Simulation summary

With r2SCAN, we obtain for CsYSe2O6 (space group Pa-3, #205) a ⟨V_Bader⟩(Cs) of 33.7 Å3, a ⟨V_Bader⟩(Y) of 12.7 Å3, a ⟨V_Bader⟩(Se) of 15.1 Å3 and a ⟨V_Bader⟩(O) of 16.2 Å3.
With r2SCAN+rVV10, we obtain for ZrAgKTeSe2 (space group P2_1/m, #11) a ⟨V_Bader⟩(K) of 20.8 Å3, a ⟨V_Bader⟩(Ag) of 20.2 Å3, a ⟨V_Bader⟩(Zr) of 13.9 Å3, a ⟨V_Bader⟩(Te) of 39.8 Å3 and a ⟨V_Bader⟩(Se) of 33.2 Å3.
With r2SCAN, we obtain for Pb2GeF8 (space group C2/m, #12) a ⟨V_Bader⟩(Pb) of 21.4 Å3, a ⟨V_Bader⟩(Ge) of 5.5 Å3 and a ⟨V_Bader⟩(F) of 15.2 Å3.
Calculations on La6CmO12 (space group R-3, #148) with r2SCAN yield a ⟨V_Bader⟩(La) of 19.0 Å3, an average Bader volume of Cm of 14.3 Å3 and a ⟨V_Bader⟩(O) of 15.6 Å3.
Calculations on CuBa3Sb2O9 (space group C2/m, #12) with r2SCAN+U yield a ⟨V_Bader⟩(Ba) of 21.2 Å3, a ⟨V_Bader⟩(Cu) of 8.9 Å3, a ⟨V_Bader⟩(Sb) of 8.9 Å3 and a ⟨V_Bader⟩(O) of 12.7 Å3.
With r2SCAN, we obtain for InRhHf4 (space group P4/mmm, #123) a ⟨V_Bader⟩(Hf) of 18.5 Å3, a ⟨V_Bader⟩(Rh) of 22.4 Å3 and a ⟨V_Bader⟩(In) of 25.9 Å3.
With r2SCAN+U, we obtain for BaCo3P4O14 (space group P2_1/c, #14) a ⟨V_Bader⟩(Ba) of 23.9 Å3, a ⟨V_Bader⟩(Co) of 9.6 Å3, a ⟨V_Bader⟩(P) of 2.8 Å3 and a ⟨V_Bader⟩(O) of 14.4 Å3.
Calculations on cubic Laves phase Pt2Na with r2SCAN yield a ⟨V_Bader⟩(Na) of 8.3 Å3 and a ⟨V_Bader⟩(Pt) of 22.3 Å3.
Calculations on ScZr3Mn8 (space group Cm) with r2SCAN yield a ⟨V_Bader⟩(Sc) of 11.7 Å3, a ⟨V_Bader⟩(Zr) of 16.5 Å3 and a ⟨V_Bader⟩(Mn) of 17.4 Å3.
Calculations on Ni7ZnAs2 (space group I4/mmm) with r2SCAN yield a ⟨V_Bader⟩(Ni) of 11.7 Å3, a ⟨V_Bader⟩(Zn) of 10.8 Å3 and a ⟨V_Bader⟩(As) of 15.1 Å3.
Calculations on Ru (space group P6_3/mmc, #194) with r2SCAN yield a ⟨V_Bader⟩(Ru) of 13.5 Å3.
With r2SCAN+rVV10, we obtain for C16H13ClO2 (space group P2_1, #4) a ⟨V_Bader⟩(C) of 10.2 Å3, a ⟨V_Bader⟩(H) of 6.2 Å3, a ⟨V_Bader⟩(O) of 16.1 Å3 and a ⟨V_Bader⟩(Cl) of 30.8 Å3.
With r2SCAN+rVV10, we obtain for PuLaRb2Se4 (space group P2/m, #10) a ⟨V_Bader⟩(Rb) of 28.9 Å3, a ⟨V_Bader⟩(La) of 22.3 Å3, a ⟨V_Bader⟩(Pu) of 22.3 Å3 and a ⟨V_Bader⟩(Se) of 39.8 Å3.
With r2SCAN, we obtain for Ru2Ba6ON6 (space group R-3, #148) a ⟨V_Bader⟩(Ba) of 26.4 Å3, a ⟨V_Bader⟩(Ru) of 21.3 Å3, a ⟨V_Bader⟩(O) of 15.3 Å3 and a ⟨V_Bader⟩(N) of 17.2 Å3.
Calculations on FeSrK2O4 (space group I-4, #82) with r2SCAN+U yield a ⟨V_Bader⟩(K) of 19.3 Å3, a ⟨V_Bader⟩(Sr) of 18.5 Å3, a ⟨V_Bader⟩(Fe) of 10.0 Å3 and a ⟨V_Bader⟩(O) of 17.7 Å3.
With r2SCAN, we obtain for GaRh4Mn3 (space group I4/mmm, #139) a ⟨V_Bader⟩(Mn) of 10.3 Å3, a ⟨V_Bader⟩(Rh) of 17.1 Å3 and a ⟨V_Bader⟩(Ga) of 11.3 Å3.